First-principles data

Formula & Space group & Theory & Calculated band gap [eV] \\
\hline
Al$_{3}$PSb$_{2}$ & Pmm2, No. 25 & mBJ & 1.1 \\